Calculated properties

With DFT-r2SCAN, we obtain for Nb₃N₂ (C2/c) a density of 8.23 g/cm3, a signed distance to the hull of all other phases (positive above) of 63 meV/atom, an E_coh of 6.88 eV atom⁻¹ and a DOS at the Fermi level of 0.53 per eV per atom.